Task: estimate the DFT-r2SCAN result for Y3Cr2N6 in C2/m.
Answer: relative change in magnetic moment per unit volumetric strain, (dM/M)/(dV/V) 1.90 and bulk modulus −V(∂P/∂V) 170 GPa

Task: estimate the DFT-r2SCAN result for orthorhombic Ba₂Pd₃Sn₅ in No. 72.
Answer: ωp 3.35 eV, Fermi velocity vF (rms) 5.34 ×10⁵ m/s, ρ0 × λ 24.8 ×10⁻¹⁶ Ω m², smallest intraband plasma frequency 3.02 eV, maximum Drude plasma frequency 3.53 eV and ρ × λ (best axis) 22.6 ×10⁻¹⁶ Ω m²

Task: estimate the r2SCAN+U result for trigonal TiTaMoO₆ in No. 163.
Answer: magnetization M 0.00 μ_B/atom

Q: What does r2SCAN+U give for monoclinic CuSc₂(P₂O₇)₂ in No. 14?
A: The volume is 13.8 A^3/atom.

Task: estimate the DFT-r2SCAN result for tetragonal Y₂Hf₃Ge₄ in No. 92.
Answer: magnetization M 0.03 μ_B/atom

Q: What does DFT-r2SCAN give for orthorhombic LaPd₄As₂ in No. 65?
A: The number of electrons in occupied 5d states per La atom is 1.9, the band center ε_5d − EF of occupied La states is -2.99 eV, the number of electrons in occupied 4f states per La atom is 0.2, the band center ε_4f − EF of occupied La states is -2.34 eV, the number of electrons in occupied 4d states per Pd atom is 9.3 and the band center ε_4d − EF of occupied Pd states is -3.00 eV.

Q: What does DFT-r2SCAN give for MgNiSi2 in Cmcm?
A: The shortest Ni–Si bond length is 2.37 Å and the shortest Mg–Ni bond length is 2.50 Å.

Task: estimate the DFT-r2SCAN result for rhombohedral Mg₄Pd₂Cu in No. 166.
Answer: optical absorption per unit volume of a small spherical particle in water between 400 and 700 nm 27 μm²/μm³ and optical absorption per unit volume of a small spherical particle in water between 700 and 1350 nm 2.2 μm²/μm³